[DFT (PBEsol)] ordered Cd₀.₅Hg₀.₅Te [P3m1], (11-20) surface plane, 9.2 Å film: E_vac − E_CBM = 4.04 eV
[DFT (PBE)] titanium orthosilicate (TiSiO₄) [Cmmm], (100) surface plane, 12.6 Å film: E_vac − E_CBM = 6.16 eV
[r2SCAN meta-GGA] 2H-tin disulfide [P-3m1], free-standing 2D crystal, 2 layers: E_vac − E_CBM = 5.36 eV [experiment: SnS2 (P-3m1): electron affinity 4.16 eV (single crystal, 300 K, slight surface contamination, possible band bending, XPS and IPES)]
[r2SCAN meta-GGA] In4AlGaAs6 [Cm], (010) surface, 6.3 Å film: E_vac − E_CBM = 4.31 eV
[DFT (PBEsol)] KMgBi, (100) thin film, about 7 Å thick (on the ordered crystal's own axes): E_vac − E_CBM = 3.24 eV
[DFT (PBE)] ordered InAs₀.₂Sb₀.₈ [I-4m2], (100) surface plane, 7.0 Å film: E_vac − E_CBM = 4.29 eV
[HSE06@PBE] RbLiS [P4/nmm], (100) surface plane, 13.1 Å film: E_vac − E_CBM = 1.33 eV
[DFT-LDA] cubic gallium antimonide, (110) surface plane, 4.3 Å film: E_vac − E_CBM = 3.92 eV [experiment: electron affinity 4.06 eV (single crystal, (110) face, photoelectric threshold minus gap)]